Within DFT-HSE06, monoclinic NbRu2Pt intermetallic (space group C2/m) is found to have a density of states within about 0.4 eV of the Fermi level of 0.472 states/eV per atom. ZrTiS4 (space group P2/m) was studied in HSE06+D3(BJ) (remark: without LO-TO splitting), where its top optical phonon equals 377 cm⁻¹. rhombohedral Cs2Na2HgSb2 (cesium sodium mercury antimonide) (space group R-3m) (same cell size and shape as Cs2Na2HgAs2) was studied in DFT-r2SCAN, where its lowest optical phonon at the zone centre (negative if imaginary) equals 26.35 cm⁻¹. In the lab, CuI (zincblende, F-43m) at ambient pressure shows a longitudinal speed of sound of 2.797 km/s (single crystal, 300 K, Hill average of single-crystal constants, ultrasonic pulse) and a Debye temperature of 181 K. γ-CuI (space group F-43m) (at 1 GPa) was studied in DFT-PBEsol, where its Poisson's ratio (Hill average) equals 0.365, its longitudinal speed of sound in a polycrystal equals 3.543 km/s, its transverse speed of sound in a polycrystal equals 1.634 km/s and its elastic Debye temperature equals 185.8 K. cubic dicobalt silicide (Co2Si) (space group Fm-3m) was studied in HSEsol, where its density of states within about 0.2 eV of the Fermi level equals 0.461 states/eV per atom, its spin polarisation near the Fermi level equals -63.21 % and its largest spin moment on one atom equals 0.727 μB. rhombohedral Mo3Co3Al2 intermetallic (space group R32) was studied in DFT-HSE06, where its elastic constant C33 equals 337.9 GPa, its elastic constant C44 equals 60.00 GPa, its Poisson's ratio (Hill average) equals 0.391, its longitudinal speed of sound in a polycrystal equals 5.952 km/s, its transverse speed of sound in a polycrystal equals 2.522 km/s and its elastic Debye temperature equals 360.8 K. tetragonal In2Al3PAs4 (space group I-4m2) was studied in PBEsol+D3(BJ), where its theoretical band gap equals 1.0 eV. triclinic Ra3Sr3S2O4 (space group P-1) was studied in r²SCAN+D3(BJ), where its mean electronic relative permittivity equals 4.108 and its long-wavelength refractive index (mean over directions) equals 2.027.